## p(2×2)-reconstructed Si(100) (initially bare, buckled dimers) after an uptake of 13.5 F atoms nm⁻², one impact of a neutral 35 eV Ar atom, straight down the normal, aimed 0.72 Å off the F atom sitting 1.0 Å above the top and 1.81 Å off the Si atom sitting 0.2 Å below the top, slab at 0 K
r2SCAN molecular dynamics results
remark: not checked against measurements; one trajectory, not a mean
kinetic energy of the reflected Ar: 0.99 eV
share of its energy that the reflected Ar keeps: 2.8 %
exit angle of the reflected Ar (from the normal): 20 degrees
scattering angle of the reflected Ar (from its incident direction): 160 degrees
kinetic energy of the SiF2 ejected from the front: 0.36 eV
exit angle of the SiF2 ejected from the front (from the normal): 23 degrees

## low-quartz SiO2(0001) with 9.7 geminal silanols per square nanometre, in which 6.3 OH per square nanometre have been exchanged for Cl, one impact of a neutral 50 eV Ar atom, incidence along the normal, b = 1.97 Å to Cl at height 2.7 Å above the top and b = 1.32 Å to H at height 1.7 Å above the top, aimed 0.1 Å from the highest Si atom, slab at 0 K
r2SCAN molecular dynamics results
remark: not checked against measurements; the total energy wasn't well conserved; one trajectory, not a mean
kinetic energy of the reflected Ar: 0.38 eV
share of its energy that the reflected Ar keeps: 0.8 %
kinetic energy of the HCl (loose before the impact) ejected from the front: 2.01 eV
rotational and vibrational kinetic energy of the HCl (loose before the impact) ejected from the front (as it comes clear): 0.09 eV